Computed values

rev-vdW-DF2 run on uncovered (0001) face of ruthenium, band of the rock of CH2 bonded to C and Ru (mixed with the bend of CH bonded to two C, Pt and Ru; twist of CH2 bonded to C and Ru; the higher in wavenumber of 2 such; one mode per cell) at the reacting site after the step Pt(MeCp)Me3 → C9H15Pt* + H* (Pt(MeCp)Me3 dissociates at a C-H bond of the ring's methyl), computational cell 1.0 nm² in area (remark: such values missed their lab check in r2SCAN+rVV10; the product may have lower forms) finished: harmonic frequency = 666 cm-1
DFT (PBEsol) run on hydroxylated α-quartz SiO2(10-10) with 7.6 vicinal Si–OH per nm², band of the symmetric Si-C stretch of CH3 bonded to Si (mixed with the symmetric Si-O stretch of O bonded to two Si; one mode per cell) at the reacting site after the step O-H* + SiMe3(NMe2) → O-SiMe3* + HNMe2, computational cell 1.3 nm² in area (remark: such values missed their lab check in r2SCAN+rVV10; the product may have lower forms; less sure, as it couples to atoms that were held) finished: harmonic frequency = 582 cm-1
r²SCAN+rVV10 run on amorphous InGaZnO4 with 6.9 OH per nm², band of the bend of OH bonded to Ga and In (the lower in wavenumber of 2 such; one mode per cell) at the reacting site before the step O-MoO2Cl* + H2O → O-MoO2(OH)* + HCl (earlier: MoO2Cl2 binds at O-H and loses Cl as HCl), 1.2 nm² cell (remark: such values missed their lab check in r2SCAN+rVV10; one small patch, and a learned potential made the glass) finished: harmonic frequency = 682 cm-1, harmonic band position after H → D exchange = 488 cm-1
DFT (r2SCAN) run on β-Ga2O3 in C2/m, Si on Ga's site next to Zn on Ga's site, charge 0, at a 4-fold site of Ga, C1 symmetry, local vibrational mode: the 3rd highest of 4, mainly a stretch of O-Si (remark: its lab check passed, but had no case like this; may lie within the host's longitudinal optical band) finished: harmonic vibrational frequency = 855 cm-1, harmonic frequency with the defect's ²⁸Si replaced by ³⁰Si = 847 cm-1, harmonic frequency ω with an O atom 1.66 Å away from the defect's Si labeled as ¹⁸O instead of ¹⁶O = 835 cm-1
PBEsol at r²SCAN's lattice run on ferroelectric orthorhombic HfO2, Ti-on-Hf substitution adjacent to the O self-interstitial, charge 0, at a 3-fold site of O, C1 symmetry, local vibrational mode: the only one, mainly a stretch of O-O (remark: its lab check passed, but had no case like this; the structure may be metastable in r2SCAN) finished: harmonic vibrational frequency = 927 cm-1
DFT (PBEsol) run on NH2/NH-terminated β-Si3N4(10-10) (4.5 NH2 nm⁻², 4.5 NH nm⁻²), band of the scissor of NH2 bonded to Si (mixed with the scissor of NH2 bonded to Hf and Si; the higher in wavenumber of 2 such; one mode per cell) at the reacting site after the step N-H* + Hf(NMe2)4 → N-Hf(NMe2)3* + HNMe2, computational cell 1.3 nm² in area (remark: such values missed their lab check in r2SCAN+rVV10; the product may have lower forms) finished: harmonic frequency = 1535 cm-1
rev-vdW-DF2 run on uncovered (110) face of molybdenum, band of the rock of CH3 bonded to Al (mixed with the rock of CH3 bonded to Al and Mo; the higher in wavenumber of 2 such; one mode per cell) at the reacting site after the step AlMe3 → AlMe2* + Me*, computational cell 1.1 nm² in area (remark: such values missed their lab check in r2SCAN+rVV10; the product may have lower forms) finished: harmonic frequency = 672 cm-1
r²SCAN+rVV10 run on H-terminated Si(110) (apart from the reaction site), band of the Si-H stretch of SiH bonded to three Si (3 modes per cell) beside the reacting site before the step SiHCl3(g) → SiCl3* + H* (at two bonded surface atoms (bare Si and bare Si)), computational cell 1.3 nm² in area finished: ω_harm (intensity-weighted mean) = 2137 cm-1, Morse estimate of the anharmonic vibrational wave number = 2057 cm-1, harmonic band position after H → D exchange = 1537 cm-1